Calculated properties

rhombohedral S8 Ti3 Zr1 (R3̄m) was studied in r2SCAN+D3(BJ), where its atomic volume equals 20.6 Å3/atom.
Within TM, monoclinic Au3 Ni4 (C2/m) (AFM stacking of FM (010) layers) is found to have a DOS within ~0.4 eV of E_F of 1.589 states/eV per atom and a maximum local spin moment of 0.313 μB.
Within HISS, tetragonal Ge1 Sc2 Te4 (I4̄m2) is found to have a theoretical minimum vertical band gap of 1.111 eV.
Within r2SCAN, ScV2Ga4 (I4/mmm) is found to have a theoretical energy band gap of 0.00 eV.